Formula, Space group, Theory, Nearest neighbours (O–H) [Å], Nearest neighbours (N–H) [Å], Nearest neighbours (C–O) [Å], Nearest neighbours (Cu–N) [Å], Nearest neighbours (K–O) [Å]
C4H14CuK2N6O8, P2_1/c, r2SCAN+rVV10, 0.98, 1.01, 1.27, 1.95, 2.65